Computed values

* Al4 C13 S7 Zr16 in No. 156: r2SCAN magnetic moment 0.00 μB per atom
* Ga3 Ni1 Rh4 in No. 47: r2SCAN magnetic moment 0.21 μB per atom